Calculated properties

## trigonal AlGa2In3N6 in P3m1, neutral In-site vacancy (site 1 of 3), 36-atom supercell, referenced to the pure elements
AM05 results
remark: doubtful: it includes the strain energy of another functional's geometry
E_f: 5.91 eV

## MoSn2 in P6222, (0001) surface, 9.9 Å film
LDA results
remark: doubtful: it includes the strain energy of another functional's geometry
surface energy σ: 1.43 J/m²